With r2SCAN+U, we obtain for VTiZrO6 (#14) a formation enthalpy of -3.18 eV/atom. With r2SCAN+rVV10, we obtain for MoSnO5 (#14) a formation enthalpy of -1.98 eV/atom. With r²SCAN, we obtain for PbNaCs4NS3 (#2) a formation enthalpy of -1.00 eV/atom. Calculations on SnCo2NiO6 (#12) with r2SCAN+U+rVV10 yield a formation enthalpy of -1.35 eV/atom. With r2SCAN+rVV10, we obtain for SrAs2O6 (#193) a formation enthalpy of -2.00 eV/atom. Calculations on Sn2Mn4NbTa (#123) with r²SCAN yield a formation enthalpy of -0.09 eV/atom. Calculations on MoCu2O5 (#15) with r²SCAN yield a formation enthalpy of -1.32 eV/atom. Calculations on WLiSbO6 (#60) with HSE06 yield a formation enthalpy of -1.89 eV/atom.